DFT results

* cubic MgTe2(110)/cubic InP(110): r2SCAN+rVV10 work of separation 0.768 J/m², shortest distance across 2.49 Å, interface dipole -0.117 eV
* tetragonal La2BiO2(101)/monoclinic As2Se3(010): r2SCAN+rVV10 (remark: this method failed a lab check: work of separation) work of separation 0.712 J/m²
* orthorhombic Ni2Si(001)/monoclinic Hf2Te(001): r2SCAN+rVV10 work of separation 2.12 J/m², shortest distance across 2.55 Å, contact potential 1.30 eV
* rhombohedral KLuS2(10-14)/cubic BaF2(111): r2SCAN+rVV10 work of separation 0.729 J/m², shortest distance across 2.09 Å, interface dipole 0.852 eV
* cubic TlCl(100)/tetragonal Cu2ZnSnS4(100): r2SCAN+rVV10 work of separation 0.360 J/m², shortest distance across 2.45 Å, interface dipole -1.12 eV
* trigonal SrZn2As2(0001)/rhombohedral KPrS2(0001): r2SCAN+rVV10 work of separation 0.341 J/m², shortest distance across 3.31 Å, interface dipole 1.92 eV
* Ru(0001) on MgAl2O4(001) (spinel structure): r2SCAN+rVV10 (remark: this method failed a lab check: a work of adhesion's change between two substrates) work of separation 0.940 J/m², work of adhesion (at most twice the metal's surface energy) 0.939 J/m², contact angle 135 degrees
* orthorhombic Bi2TeO6(010)/cubic SrO(100): r2SCAN+rVV10 work of separation 1.40 J/m², shortest distance across 2.29 Å, interface dipole 3.27 eV